Formula & Symmetry & Theory & Electron work function [eV] \\
\hline
Fe2La3Sb6 (10-1) surface & P21/m & r²SCAN & 4.40 \\